| crystal | symmetry | system | method | result | expt. |
|---|---|---|---|---|---|
| 2H-SnS2 | - | 1.5 GPa | PBE+D3 | calculated band gap 0.8 eV | SnS2 (berndtite, P-3m1) at ambient pressure: band gap 2.1 eV |
| zinc-blende BP | F-43m | - | PBEsol+D3(BJ) | hole mass (harmonic mean over directions) 0.276 m_e | - |
| Ta3HfC4 | P4/mmm | - | r²SCAN | elastic constant C33 660.1 GPa; elastic constant C44 195.2 GPa; Poisson's ratio (Hill average) 0.213; longitudinal speed of sound in a polycrystal 6.610 km/s; transverse speed of sound in a polycrystal 3.990 km/s; elastic Debye temperature 583.5 K | - |
| NaZnGe | P4/nmm | - | r²SCAN | formation energy -0.1 eV per atom | - |
| CsCl-type CsI | Pm-3m | - | PET-OMAD-S (machine-learned potential) | longitudinal speed of sound in a polycrystal 2.203 km/s; transverse speed of sound in a polycrystal 1.311 km/s; elastic Debye temperature 120.9 K | longitudinal speed of sound 2.212 km/s (CsCl structure, polycrystal, derived from elastic constants and density, VRH average), transverse speed of sound 1.276 km/s (CsCl type, 286 K, Hill average from single-crystal constants, ultrasonic pulse), Debye temperature 101 K (CsCl type, 298 K, diffraction, X-ray Debye-Waller factors) |
| Ga3BP4 | P-43m | - | PBE | electron effective mass 0.28 electron masses | - |
| Sc2AlN3 | I4/mmm | uniaxial [001] strain of +3% | revPBE | electron effective mass 0.22 electron masses | - |
| TiNbRu2 | P4/mmm | - | PBEsol | lowest optical phonon at the zone centre (negative if imaginary) 142.2 cm⁻¹ | - |